[LAK on r²SCAN geometries] a-In-Zn-O (cation ratio In:Zn = 1:3), O atom (bonded to 4 Zn; 2.82 Å from the defect) at an O vacancy holding one H (charge -1; as H on metal; the missing O was bonded to 1 In and 3 Zn; nearest metals Zn at 1.9 Å, Zn at 2.0 Å, Zn at 2.1 Å, In at 2.2 Å and Zn at 3.1 Å) (remark: such values missed their lab check; a learned potential made the glass; it may ionize in a larger cell; metals trap two of the electrons, and in HSE06 such forms are almost never as stable as charge +1): C_Q (e²qQ/h) of ¹⁷O = 2.12 MHz
[binary-encounter-Bethe (BEB) theory on G0W0 levels//ωB97X-D3(BJ)] gaseous Nb(vinyl)F4, name: tetrafluoro(vinyl)niobium (remark: not checked against measurements): total ionisation cross section σ_ion for 12 eV electrons = 0.109 Å², total ionisation cross section σ_ion for 15 eV electrons = 0.705 Å², total ionisation cross section σ_ion for 20 eV electrons = 3.05 Å², total ionisation cross section σ_ion for 30 eV electrons = 7.27 Å², total ionisation cross section σ_ion for 50 eV electrons = 11.4 Å², total ionisation cross section σ_ion for 70 eV electrons = 12.9 Å²
[ωB97M-V//r²SCAN+rVV10] bare anatase TiO2 (101) slab, reaction SiH3* → SiH2* + H* (further dissociation; following SiH3(NiPr2) → SiH3* + NiPr2*; the grafted Si is bonded to one O of the surface), 1.16 nm² cell (remark: not checked against measurements): activation energy E_a = 0.92 eV, reverse barrier = 0.07 eV
[r²SCAN on r²SCAN+rVV10 geometries] carbon-doped oxide (SiCOH) with one CH3 per Si (amorphous Si22C22O33H66 model), reaction Si-CH3 + HBr → Si-Br + CH4 of one molecule with one Si-CH3 bond, lowest found in a search over such bonds (remark: the same calculation in r2SCAN+rVV10 missed its lab check on reaction energies; the glass is a bond-switching model): reaction energy (relative to the gas-phase molecule and pristine glass, by-product in the gas phase, negative if exothermic) = -1.17 eV
[HSE06 ΔSCF on r²SCAN geometries] amorphous InGaZnO4 of low density (5.24 g/cm³), Zn atom (neighbours O at 1.90, 1.97 and 1.98 Å; H at 1.72 Å; nearest metal Ga at 3.01 Å; 1.72 Å from the defect) at an O vacancy holding two H (charge 0; as two H on metals; the missing O was bonded to 1 In, 1 Ga and 1 Zn; nearest metals Ga at 1.7 Å, Zn at 2.0 Å, In at 2.6 Å, Zn at 3.0 Å and In at 3.6 Å) (remark: not checked against measurements; a learned potential made the glass; includes a lasting rearrangement of the glass): ΔBE(Zn 2p) relative to the Zn mean in the defect-free film = -0.11 eV
[PBEsol on HSE06 geometries] rutile SnO2 (space group P42/mnm), Ni on Sn's site, charge -2, spin 1, about D2h symmetry, nucleus: Sn with 6 O at 1.99 to 2.09 Å, 3.67 Å from the atom with the most spin, mean of 4 alike (remark: not a gapped ground state in this method; the isotropic part lacks core polarization): ¹¹⁹Sn isotropic hyperfine parameter = 80.6 MHz, anisotropic part (A∥ − a)/2 of the ¹¹⁹Sn hyperfine interaction = -2.10 MHz
[r²SCAN-D4//ωB97X-D3(BJ)] the gas-phase dissociative electron attachment e⁻ + TeMePh → TePh⁻ + CH3 (remark: not checked against measurements): reaction threshold energy from thermochemistry at 0 K = -0.08 eV
[r²SCAN+rVV10//rev-vdW-DF2] reaction NiCp(NO)* → Ni(NO)* + (Cp)* on Ni/Si-terminated NiSi(111) precovered with 1.9 (Cp) per nm², 1.54 nm² cell (remark: the same calculation in rev-vdW-DF2 missed its lab check on clean surfaces' barriers; the surface itself rearranges; only an estimate, as no saddle converged; the clean surface's cell may differ in width): TS energy shift, covered minus clean surface, gas-referenced = 0.72 eV
[HSE06] V_O defect in amorphous Ga-Zn oxide, Ga/Zn = 1/5, 28 sampled sites that can trap electrons, Fermi level at the conduction band minimum (remark: a learned potential made the glass; not checked against measurements): proportion of sites with a stable charge of +2 = 14 %
[HISS] V_O defect in the interface region of a-SiO2 on a-InGaZnO4, interface model 2, 1.2 Å into the amorphous InGaZnO4 from interface 1 (remark: one site in one model; one charge is only metastable; the glass itself may hold the carrier; the defect moves or rebonds away from this site; a lower state of another sort isn't counted; an unsure charge correction; a lower structure may be missing; the same calculation in HSE06 missed its lab check): E_t − E_v (+2/0), a-InGaZnO4 = 4.05 eV
[LDA] orthorhombic Pca2₁ ZrO2, (101) film at -2% biaxial strain, lowest unconstrained path found for polarization reversal in 32 formula units (remark: not checked against measurements): switching barrier E_b = 40.4 meV per formula unit
[r²SCAN+rVV10] bare Mo(110), S atom (bonded to 4 Mo of the surface) of reacted SO2 (split into 2 × O (on Mo) and S (on Mo)), coverage 0.89 per nm² (remark: other products may be lower): shortest adsorbate–surface S–Mo distance = 2.38 Å, maximum S–Mo bond distance to the substrate = 2.82 Å, vertical distance above the highest heavy atom of the adsorbate-free surface = 1.7 Å
[DD-PBE0 on r²SCAN geometries] an extra Rh atom in amorphous La2Si2O7, charge -1, Fermi level at mid-gap, mean over cells' lowest sites (remark: not checked against measurements; a learned potential made the glass): solution energy (atomic Rh reference) = -0.90 eV
[r2SCAN] non-crystalline In–Ga–Zn oxide with [In]:[Ga]:[Zn] = 1:4:1, Ga atom (bonded to 4 O; 3.42 Å from the defect) at an O vacancy holding one H (charge -1; as H on metal; the missing O was bonded to 1 In, 2 Ga and 1 Zn; nearest metals Ga at 1.7 Å, Zn at 2.1 Å, In at 2.3 Å, Ga at 2.6 Å and Ga at 3.4 Å) (remark: such values missed their lab check; a learned potential made the glass; metals trap two of the electrons, and in HSE06 such forms are almost never as stable as charge +1; includes a lasting rearrangement of the glass): nuclear quadrupole coupling constant C_Q of ⁷¹Ga = 9.7 MHz, electric field gradient asymmetry parameter = 0.18
[r²SCAN-D4/SMD//B3LYP-D4] Si–Si bond cleavage in the silicon cluster model Si(SiH3)2F-SiH3 by HF2⁻ in the presence of NH4⁺ in aqueous solution, 3 further explicit waters, etchant at 1 mol/L, its parts already together, associative path (remark: this method missed its lab check): Gibbs free energy barrier at 25 °C (largest rise from the reactants or any preceding minimum) = 82.2 kJ/mol, log10(k_Eyring/s⁻¹) per bond at 25 °C with 1 mol/L pre-associated etchant = -1.6
[RPBE//r²SCAN+rVV10] H-terminated Si0.5Ge0.5(100)-(2×1) with one H per dimer atom, etch step (*Ge)(*Si)(*SiH)GeH + H2O(g) → (*Ge)(*SiH)GeH(OH) + *SiH (H2O breaking the Ge-Si back bond), at the Ge that starts bonded to H at 1.54, Si at 2.40, Si at 2.46 and Ge at 2.44 Å, whose 2.40 Å bond breaks, 1.22 nm² cell (remark: r2SCAN+rVV10 missed its lab check on barriers; one random arrangement of the alloy): activation barrier relative to the adsorbed reactants = 1.81 eV, E(TS) − E(separated reactants) = 1.93 eV, reverse barrier = 0.98 eV, E_a,overall (largest value of later-state energy minus earlier-state energy) = 1.93 eV
[CCSD(T)//ωB97X-D3(BJ)] gas-phase DEA reaction WF5(SH) + e⁻ → WF4(SH) + F⁻ (remark: not checked against measurements; some of this molecule's thresholds have a large triples correction): reaction threshold energy from thermochemistry at 0 K = 0.81 eV
[HSE06 on r²SCAN+rVV10 geometries] ZnO:Mn (8.33 cat%), layered hexagonal structure with the layers fixed flat, stress-free, one quasi-random Zn44Mn4O48 cell (remark: not checked against measurements): ΔE_v relative to wurtzite (anion alignment) = 0.25 eV, LUMO level relative to the wurtzite phase's LUMO, aligned at the anions = 0.06 eV
[RPBE] a regular As-As bond near the interface of Al2O3 on As-terminated GaAs(001), 1.0 Å into the GaAs from interface 1, the upper As-terminated (001) face of GaAs against Al2O3, total charge 0, reaction: As-As + NH3 → As-NH2 + H-As (remark: one path at one site in one model; the products have a lower arrangement; not checked against measurements): formation energy of the final state from the neutral site and gas-phase NH3 = 1.96 eV
[HSE06] hafnon (hafnium orthosilicate), Na-for-Si substitution (Na_Si) (remark: a charge may not be stable; the host's gap may be too narrow): charge-state transition level (3+/2+) referenced to the VBM = 1.10 eV, charge-state transition level (3+/2+) under the CBM = 6.15 eV, charge-state transition level (2+/+) referenced to the VBM = 1.25 eV, charge-state transition level (2+/+) under the CBM = 5.99 eV
[HSE06 on r²SCAN+rVV10 geometries] polar orthorhombic (Pca21) HfO2 with Al on 3.12% of the cation sites and V on 3.12% of the cation sites, stress-free, one quasi-random Hf30AlVO64 cell, uniform polarization reversal with oxygen crossing the cation planes, through Pbcm: calculated VBM–CBM gap (at the transition state) = 3.0 eV
[r²SCAN+rVV10] CF4 adsorbed on Ge(100)-(2×1), with one OH and one H on each dimer, and every OH on the same side of the row, coverage 0.78 per nm², intact: substrate deformation energy E_def,sub = 0.01 eV, adsorbate preparation energy = 0.00 eV, interaction energy of the deformed adsorbate and surface = -0.28 eV, E_ads,nl (nonlocal dispersion part of the adsorption energy) = -0.18 eV, change in zero-point vibrational energy on adsorption = 0.02 eV, maximum harmonic frequency of the adsorbate = 1246 cm-1
[r²SCAN + Boltzmann transport with a constant relaxation time] YMg2Cu9 (space group P6_3/mmc), r2SCAN structure (remark: this method missed its lab check on Hall coefficients for a constant mean free path; so anisotropic that a polycrystal's value can lie far from the mean): ordinary Hall coefficient for B ∥ a and ω_cτ ≪ 1 at 295 K (R_H < 0 for electrons) = 2.54 ×10⁻¹⁰ m³/C, ordinary Hall coefficient R_0 in the low-field limit (T = 295 K, H ∥ c, negative for electrons) = -1.68 ×10⁻¹⁰ m³/C, low-field ordinary Hall constant at 295 K, averaged over field directions (positive if hole-like) = 1.14 ×10⁻¹⁰ m³/C
[r²SCAN with HSE06 band edges] zincblende zinc sulfide, substitutional B on the Zn site, in the growth that favours it most, with chemical potentials relative to the elements of -0.24 eV for B and -1.25 eV for Zn (remark: not checked against measurements): formation energy in the +1 charge state with the Fermi level at the valence band maximum = -0.35 eV, formation energy in the -1 charge state with the Fermi level at the valence band maximum = 5.83 eV, formation energy in the -2 charge state with the Fermi level at the valence band maximum = 10.14 eV, midgap formation energy = 1.33 eV